Computed values

1. Ga$_4$N$_2$PAs (Amm2, no. 38): DFT (r2SCAN) lattice constant a 3.565 Å, lattice constant b 7.145 Å, lattice constant c 10.04 Å, density 5.360 g/cm³, mean distance to the nearest neighbour 2.119 Å, mean distance from Ga to its 2 nearest neighbours 2.056 Å
2. Zr2Ir4SnSi (Amm2), 1 + 1 superlattice: DFT (r2SCAN) volume 17.0 Å³ per atom
3. ZnInAsSe (R3m): SevenNet-0 (machine-learned potential) elastic constant C44 15.62 GPa, highest zone-centre vibration of the computed cell 196.7 cm⁻¹, Poisson's ratio (Hill average) 0.324, longitudinal speed of sound in a polycrystal 3.696 km/s, transverse speed of sound in a polycrystal 1.887 km/s, elastic Debye temperature 210.0 K
4. Fe3Ru (P63/mmc): DFT (PBEsol) volume 10.7 Å³ per atom
5. SnZnTi$_6$ (P4/mmm, no. 123), 1 + 1 superlattice: DFT (r2SCAN) density 5.770 g/cm³, mean distance to the nearest neighbour 2.847 Å, lattice constant a 4.091 Å, lattice constant c 8.105 Å, mean distance from Sn to its 12 nearest neighbours 2.916 Å, mean distance from Zn to its 12 nearest neighbours 2.852 Å
6. NiCoPdPt$_3$Ge$_6$ (Pm, no. 6): DFT (LDA) density of states within about 0.4 eV of the Fermi level 0.244 states/eV per atom
7. PtZrSi$_2$ (Cmcm, no. 63): DFT (LDA) (remark: doubtful: it includes the strain energy of another functional's geometry) formation energy -0.89 eV per atom
8. CoFeSrP$_2$ (I$\bar{4}$m2, no. 119): DFT (LDA) (remark: doubtful: it includes the strain energy of another functional's geometry) formation energy -1.00 eV per atom
9. Al$_2$Co$_3$Fe (P4/mmm, no. 123): DFT (PBEsol) volume 11.2 Å³ per atom
10. Zn$_2$Rh$_3$Cr (P4/mmm, no. 123): DFT (PBEsol) formation energy -0.25 eV per atom
11. B2 RuV: TM density of states within about 0.4 eV of the Fermi level 1.578 states/eV per atom
12. Ga$_2$HgNi$_3$ (P4/mmm, no. 123): DFT (LDA) density of states within about 0.4 eV of the Fermi level 0.490 states/eV per atom